Simulation summary

Calculations on HCO(ads) → CO(ads) + H(ads) on Si-terminated NiSi2(111) with optB88-vdW//rev-vdW-DF2 (remark: the same calculation in rev-vdW-DF2 missed its lab check) yield a reaction barrier measured from the adsorbed reactant of 0.89 eV.